First-principles data

SrMgZnN2 in P3 by r2SCAN meta-GGA → bulk modulus 111 GPa
orthorhombic Hf₆MoZn₅ in Cmmm by r2SCAN meta-GGA → volume 17.8 Å³/atom
BePtO3 in R-3c by r2SCAN meta-GGA → formation energy -1.45 eV/atom
rhombohedral GeSb₂Te in R3m, temperature: 600, bands: hse06, carriers: electrons, doping: 19 by strained cells' stresses (r2SCAN) → longitudinal modulus, as AMSET was given it 38 GPa